Task: estimate the DFT-r2SCAN result for Se substituting for S in Pd3S4 (Fd-3m) (1 in 32).
Answer: density of electronic states g(E) within roughly 0.4 eV on either side of the Fermi level 0.420 states/eV per atom

Task: estimate the DFT-PBEsol result for InAu$_{12}$Mg$_{3}$ (P4/mmm, tetragonal).
Answer: density of electronic states g(E) within roughly 0.4 eV on either side of the Fermi level 0.328 states/eV per atom

Q: What does GFN1-xTB (tight binding) give for lacunar spinel GaNb$_{4}$S$_{8}$?
A: The density of electronic states g(E) within roughly 0.4 eV on either side of the Fermi level is 0.870 states/eV per atom.

Task: estimate the DFT-PBEsol result for a S-for-O substitution (SO) (site 1 of 4) in Ta$_{5}$Ba$_{2}$O$_{9}$ (P4/mmm, tetragonal) (1 in 18).
Answer: density of electronic states g(E) within roughly 0.4 eV on either side of the Fermi level 0.212 states/eV per atom

Q: What does MS2 give for pyrite-type RuO$_{2}$?
A: The density of electronic states g(E) within roughly 0.4 eV on either side of the Fermi level is 0.470 states/eV per atom.

Q: What does DFT-r2SCAN give for La$_{6}$As$_{2}$P$_{3}$Se (P$\bar{1}$, triclinic)?
A: The density of electronic states g(E) within roughly 0.4 eV on either side of the Fermi level is 0.224 states/eV per atom.

Task: estimate the DFT-PBEsol result for Pd2Sn2Te5Se3 (P1).
Answer: density of electronic states g(E) within roughly 0.4 eV on either side of the Fermi level 0.513 states/eV per atom and mixing energy relative to PdSnSe$_{4}$ and PdSnTe$_{4}$ in the P21/c structure 11.90 meV per atom

Task: estimate the DFT-HSE06 result for Y substituting for La in Mg3La3PdAu2 (P31m) (1 in 9).
Answer: density of electronic states g(E) within roughly 0.4 eV on either side of the Fermi level 0.700 states/eV per atom